At the r2SCAN+rVV10 with HSE06 band edges level, cubic BeTe(110) covered by monoclinic NdSe$_2$(100) (remark: 4f levels left out) shows a valence band offset ΔE$_v$ (positive if lower in BeTe) of -0.29 eV and a conduction band offset ΔE$_c$ (positive if lower in BeTe) of -2.23 eV.
At the r2SCAN with HSE06 band edges level, W on ZnS(110) (remark: this method failed a lab check: a barrier's change between two contacts on one III–V crystal; this method failed a lab check: a barrier's change between two nitrides or other such compounds on Si or Ge) shows an n-type SBH of 1.46 eV and a p-type SBH of 1.90 eV.
At the dielectric-dependent PBE0 level, the GaN/Ga$_{0.9}$Hf$_{0.1}$O$_{1.55}$ interface (remark: a learned potential made the glass) shows a theoretical insulator band gap of 4.872 eV.
According to dielectric-dependent PBE0, the GaN/Mg$_{0.7}$Nb$_{0.3}$O$_{1.24}$N$_{0.14}$ interface (remark: a learned potential made the glass) has a theoretical insulator band gap of 4.988 eV.
According to r2SCAN+rVV10, the orthorhombic BaSiN$_2$(010)/orthorhombic Sr$_2$Ta$_2$O$_7$(010) interface has a work of separation of 0.89 J m-2, a shortest film–substrate distance of 2.83 angstrom and an interface dipole of -1.29 eV.
At the r2SCAN+rVV10 with HSE06 band edges level, rhombohedral Ba$_3$Nb$_2$O$_8$(0001) covered by trigonal Se(10$\bar{1}$0) shows a valence band offset ΔE$_v$ (positive if lower in Ba$_3$Nb$_2$O$_8$) of 1.02 eV and a conduction band offset ΔE$_c$ (positive if lower in Ba$_3$Nb$_2$O$_8$) of -3.59 eV.
According to r2SCAN+rVV10 with HSE06 band edges, P63/m LaBr3(10-11) on C2/c V2Se9(110) has a valence band offset ΔE$_v$ (positive if lower in V$_2$Se$_9$) of -1.57 eV and a conduction band offset ΔE$_c$ (positive if lower in V$_2$Se$_9$) of 1.30 eV.
According to r2SCAN with HSE06 band edges, SrGe/3C-SiC(110) (remark: this method failed its lab check) has an n-type SBH of 0.67 eV and a p-type SBH of 1.56 eV.
At the r2SCAN with HSE06 band edges level, Zr$_2$Si/Si(111), with La segregated at the interface (remark: this method failed its lab check) shows an n-type SBH of 0.29 eV and a p-type SBH of 0.82 eV.
According to r2SCAN+rVV10, the monoclinic As$_2$Se$_3$(010)/hexagonal InN(11$\bar{2}$0) interface has a work of separation of 1.00 J m-2, a shortest film–substrate distance of 1.90 angstrom and an interface dipole of 0.66 eV.
At the r2SCAN meta-GGA level, amorphous Zn0.6Si0.4O1.4 on GaN (remark: a learned potential made the glass) shows a density of the insulating layer of 3.671 g/cm3 and a high-frequency dielectric constant of the insulator of 2.754.
According to r2SCAN+rVV10, the orthorhombic Si$_2$N$_2$O(010)/SiO$_2$(101) (P4$_1$2$_1$2) interface has a shortest film–substrate distance of 1.62 angstrom and an interface dipole of -2.03 eV.
According to r2SCAN meta-GGA, largely disordered Ta3La on amorphous HfO2 with 7 O/nm² between them (remark: a learned potential made the glass) has an electrode work function (WF) after interface cleavage of 3.252 eV.
At the r2SCAN with HSE06 band edges level, ZrO$_2$ covered by crystalline Os$_3$W, with 2 O/nm² at the interface (remark: a learned potential made the glass; doubtful) shows a p-type SBH of 3.374 eV.
According to r2SCAN+rVV10 with HSE06 band edges, rhombohedral Bi$_4$Se$_3$(0001) on top of monoclinic ScAl$_3$N$_4$(010) [wurtzite (11-20)] (remark: this method failed a lab check: a barrier's change between two metals on one substrate) has an n-type SBH of 3.57 eV and a p-type SBH of 1.47 eV.
At the r2SCAN+rVV10 level, a two-layer GeTe slab shows a work of separation of 0.318 J m-2, a tangential stiffness of 71.8 GPa/nm and an interlayer gap d$_{gap}$ (nucleus to nucleus) of 2.427 angstrom.
According to r2SCAN+rVV10 with HSE06 band edges, a Cr(110) coating on YPO$_4$(100) (zircon type) has an n-type SBH of 3.31 eV.
At the r2SCAN+rVV10 level, the hexagonal BaAgP(0001)/trigonal CaCd$_2$As$_2$(0001) interface shows a work of separation of 0.98 J m-2, a shortest film–substrate distance of 2.61 angstrom and an interface dipole of -1.42 eV.
At the r2SCAN meta-GGA level, Ta/ZnS(110) shows an interfacial energy γ of 0.07 J m-2.
According to r2SCAN+rVV10 with HSE06 band edges, the Os(0001)/WSSe monolayer (S side down) contact (remark: this method failed a lab check: a barrier's change between two contacts, against spectra) has an n-type SBH of 0.568 eV and a p-type SBH of 1.362 eV.
At the HSE06 hybrid DFT level, a substitutional Pb impurity (Ge or Si site) at the Si$_{0.75}$Ge$_{0.25}$-on-Si(001) interface (1.69×10¹⁴/cm²) (remark: the alloy is an ordered stand-in) shows an energy of the substitutional solute deep inside the Si region, relative to the primary interface site of 0.03 eV, a relative energy (Si site in the 3rd Si atomic layer vs. main interface site) of 0.00 eV, a substitutional impurity energy in the second atomic plane of silicon, referenced to the principal interface site of 0.00 eV and an energy change on moving the impurity from the main interface site to the Si site in the bulk of Si$_{0.75}$Ge$_{0.25}$ of 0.01 eV.
At the r2SCAN+rVV10 level, Fd-3m C(100) on Fd-3m La2Sn2O7(100) shows a shortest film–substrate distance of 1.24 angstrom.
At the r2SCAN+rVV10 level, a Pt$_3$Sn(111) coating on ZrO$_2$(210) (polar orthorhombic hafnia structure) shows an equilibrium interface separation d$_{eq}$ of 2.07 angstrom.
At the r2SCAN+rVV10 level, the orthorhombic LaYO$_3$(100)/cubic BeTe(100) interface shows a work of separation of 1.55 J m-2, a shortest film–substrate distance of 1.50 angstrom and an interface dipole of -2.62 eV.
According to r2SCAN+rVV10, P63/mmc GaS(0001) on P-3m1 SrZn2As2(0001) has a work of separation of 0.28 J m-2, a shortest film–substrate distance of 2.97 angstrom and an interface dipole of -0.36 eV.
At the r2SCAN with hybrid band edges level, the InAs/GeO$_2$ interface (remark: a learned potential made the glass; this method failed its lab check) shows a conduction band offset (barrier for electrons) of 2.138 eV and a valence band offset (barrier for holes) of 4.271 eV.
According to HSE06 hybrid DFT, In in place of Si at the interface of MoSi2(110) on Si(111) (1.95×10¹⁴ per cm²) (remark: an idealized interface; the same calculation in r2SCAN failed its lab check) has an n-SBH shift relative to the undoped interface of 0.06 eV.
According to r2SCAN+rVV10, the hexagonal Nb$_3$Se$_4$(10$\bar{1}$0)/orthorhombic Sr$_2$PdO$_3$(001) interface has a shortest film–substrate distance of 1.93 angstrom and an interface dipole of 1.39 eV.
According to r2SCAN meta-GGA, Ta$_5$As$_4$/diamond(110) has an interfacial energy γ of 4.26 J m-2.
At the r2SCAN meta-GGA level, HfSiO$_4$ covered by crystalline WC, with 4.5 O/nm² at the interface (remark: a learned potential made the glass) shows an electrode work function (WF) after interface cleavage of 5.990 eV.
At the r2SCAN meta-GGA level, the CoSi$_2$/Si$_{0.5}$Ge$_{0.5}$ interface with CoSi$_2$(001) ∥ Si$_{0.5}$Ge$_{0.5}$(001) (remark: an idealized interface; this method failed its lab check) shows an n-type Schottky barrier height of 0.40 eV and a hole Schottky barrier height of 0.20 eV.
According to r2SCAN+rVV10, the cubic InSb(110)/tetragonal AlGaAs$_2$(112) [zincblende (110)] interface has a work of separation of 0.64 J m-2, a shortest film–substrate distance of 2.64 angstrom and an interface dipole of -0.29 eV.